- monoclinic C$_{10}$H$_{24}$N$_2$NiO$_6$ (space group C2, monoclinic), at 1 GPa: SCAN calculated band gap 3.36 eV
- Li3MoO3H3 (space group R3): PET-OMAD-S (machine-learned potential) (remark: without LO-TO splitting) highest zone-center phonon 1577 cm-1
- trigonal MgBe$_7$S$_5$Se$_3$ (space group P3m1, trigonal): HSE (remark: doubtful: it includes the strain energy of another functional's geometry) formation energy -1.08 eV/atom
- Pu2InGe (space group P4/mmm): PBEsol+SOC (remark: not the ground state) magnetic moment 0.00 μB/atom
- monoclinic Ge$_{10}$SiC (space group Cm, monoclinic), at 2 GPa: HSE calculated band gap 0.00 eV
- trigonal PtTe$_2$O$_6$F$_2$ (space group P$\bar{3}$, trigonal): TM (remark: doubtful: it includes the strain energy of another functional's geometry) formation energy -0.92 eV/atom
- orthorhombic WMoIrRh (space group Pmmm, orthorhombic): r²SCAN volume 14.7 Å³/atom
- monoclinic C$_6$H$_4$BCl$_3$N$_2$Se (space group C2/m, monoclinic): r2SCAN+D3(BJ) (remark: without LO-TO splitting) highest zone-center phonon 3242 cm-1
- Cu2SnO2Te (space group Imm2): r²SCAN density of states within about 0.2 eV of the Fermi level 0.464 states/eV per atom
- orthorhombic PbSi$_5$Ge$_6$ (space group C222, orthorhombic): PET-OMat-S (machine-learned potential) formation energy 0.11 eV/atom
- Ga3AlBN5 (space group R3m): LDA formation energy -0.93 eV/atom
- trigonal Zr$_2$PdAg$_3$Al$_2$ (space group P3m1, trigonal): GGA-PBEsol density of states within about 0.2 eV of the Fermi level 0.504 states/eV per atom
- hexagonal Zr$_4$AgC$_2$Bi (space group P$\bar{6}$m2, hexagonal): HSE density of states within about 0.2 eV of the Fermi level 0.408 states/eV per atom
- tetragonal Ca$_2$Au$_5$Al$_2$ (space group P4/mmm, tetragonal), -1% (100) biaxial strain: MS2 calculated band gap 0.00 eV
- orthorhombic Ca$_2$Zn$_4$AlSi$_3$ (space group C222, orthorhombic): HSE (remark: doubtful) density of states within about 0.2 eV of the Fermi level 0.176 states/eV per atom
- hexagonal Cs$_3$Cl$_2$Br (space group P$\bar{6}$m2, hexagonal), [0001] axis strained uniaxially by +1.6%: HSE06@PBE calculated band gap 5.63 eV